DFT results

formula & symmetry & theory & cell volume per atom [A^3/atom] \\
\hline
InRhO$_{3}$ perovskite & - & r2SCAN & 11.0 \\
cubic KSbTe$_{2}$ & Fd$\bar{3}$m, #227 & r²SCAN+rVV10 & 34.8 \\